| compound | space group | case | theory | remark | result |
|---|---|---|---|---|---|
| K2NiF4-type Ca2GeO4 | - | - | LDA | - | mh* (harmonic average over directions) 1.193 mₑ |
| wolframite-type MgWO4 | P2/c | +0.5% biaxial strain in the (001) plane | mTASK | doubtful | mh* (harmonic average over directions) 2.579 mₑ |
| Y6ScGaN8 | P2/m | +3% biaxial strain in (001), no Poisson relaxation | PBEsol | doubtful: the gap is so narrow that the bands may be inverted | mh* (harmonic average over directions) 0.373 mₑ |
| SrMgO4 | C2 | biaxially strained by +1.5% in the (100) plane | r²SCAN | - | mh* (harmonic average over directions) 1.808 mₑ; median of the optical transition energies 10.06 eV; total energy per atom referenced to zero strain 2.917 meV per atom; mean in-plane normal stress in the tension-positive convention 2.840 GPa |
| BaCaBiBr | R-3m | - | PBEsol | - | mh* (harmonic average over directions) 1.992 mₑ; GH 12.92 GPa; Hill-averaged Young's modulus 33.75 GPa; elastic stiffness c11 45.53 GPa; elastic stiffness c12 25.00 GPa |
| Mg2RuH6 | Fm-3m | -2% [111] uniaxial strain | PBEsol | doubtful | mh* (harmonic average over directions) 8.743 mₑ |
| RbPbRhF6 | F-43m | at p = 2 GPa | PBEsol | doubtful | mh* (harmonic average over directions) 4.901 mₑ |
| BaCaNH | P63mc | +2.4% [0001] uniaxial strain | PBEsol | doubtful: two programs disagree under PBEsol | mh* (harmonic average over directions) 1.702 mₑ |
| Mg4ZnS4Se | R3m | - | r²SCAN | - | mh* (harmonic average over directions) 0.477 mₑ |
| KBa2BiO5 | Immm | -1.5% biaxial strain in the (010) plane, other dimensions held | PBEsol | doubtful | mh* (harmonic average over directions) 1.707 mₑ |
| InSeCl | P3m1 | - | TASK | doubtful | mh* (harmonic average over directions) 0.525 mₑ |
| Na2CdBr4 | Cmmm | -0.75% [001] uniaxial strain | PBEsol | doubtful | mh* (harmonic average over directions) 1.707 mₑ |
| SbGa3Se6 | P21/m | fixed SbAs3Se6 cell | rev-vdW-DF2 | - | mh* (harmonic average over directions) 0.730 mₑ |
| H8NC3Cl | P21/c | +2.4% [010] uniaxial strain | LDA | - | mh* (harmonic average over directions) 2.938 mₑ |
| Sc4In3N7 | I4/mmm | at p = 3 GPa | PBEsol | - | mh* (harmonic average over directions) 0.481 mₑ; median of the optical transition energies 4.864 eV |
| CSe | Pnma | - | r²SCAN+D3(BJ) | - | mh* (harmonic average over directions) 2.153 mₑ |
| KCdPS4 | I-4 | - | HSE06 | doubtful | mh* (harmonic average over directions) 3.348 mₑ |
| Rb2TiWN4 | I-4 | biaxially strained by -1% in the (001) plane | SCAN+rVV10 | - | mh* (harmonic average over directions) 0.688 mₑ |
| Na2Bi2O2SSe | Cmm2 | Cmm2 atomic arrangement | r²SCAN | - | mh* (harmonic average over directions) 0.934 mₑ; total energy with respect to the P4mm-ordered phase 1.386 meV per atom |
| As7PS12 | Pm | on the lattice of Sb7PS12 | r²SCAN+D3(BJ) | - | mh* (harmonic average over directions) 1.317 mₑ |
| Sr2CrF6 | Cmce | - | PBEsol | doubtful | mh* (harmonic average over directions) 8.126 mₑ |
| La3TiO4Cl5 | Pnma | biaxially strained by -1% in the (100) plane | r²SCAN | - | mh* (harmonic average over directions) 0.921 mₑ; total energy per atom referenced to zero strain 1.607 meV per atom; mean in-plane normal stress in the tension-positive convention -1.336 GPa |
| HfSiO4 | I41/amd | +1% uniaxial strain along [001] | GAM | - | mh* (harmonic average over directions) 2.368 mₑ; total energy per atom referenced to zero strain 1.077 meV per atom; uniaxial normal stress (compression negative) 3.442 GPa |
| RbAgC2 | P42/mmc | - | r²SCAN | doubtful | mh* (harmonic average over directions) 2.519 mₑ |
| Ca2SnO4 | Pbam | +3% biaxial strain in (010), no Poisson relaxation | r²SCAN | doubtful | mh* (harmonic average over directions) 2.063 mₑ |
| CHN5O3 | Cc | -1.6% [001] uniaxial strain | HSE06+D3 | doubtful | mh* (harmonic average over directions) 4.669 mₑ |
| ScInAl2O6 | Cm | - | r²SCAN | doubtful | mh* (harmonic average over directions) 2.199 mₑ |
| RbCsAg2Te2 | P-3m1 | - | r²SCAN | - | mh* (harmonic average over directions) 0.186 mₑ |
| MgSn5O6 | P4mm | - | r²SCAN+rVV10 | - | mh* (harmonic average over directions) 1.335 mₑ |
| SBr3 | Cm | - | rev-vdW-DF2 | - | mh* (harmonic average over directions) 2.309 mₑ |
| CaSiCl6 | R-3 | - | EV93 | doubtful | mh* (harmonic average over directions) 6.623 mₑ |
| Au3VSSe3 | R3m | - | PBEsol | - | mh* (harmonic average over directions) 0.387 mₑ; GH 16.56 GPa; Hill-averaged Young's modulus 43.31 GPa; elastic stiffness c11 56.90 GPa; elastic stiffness c12 24.24 GPa |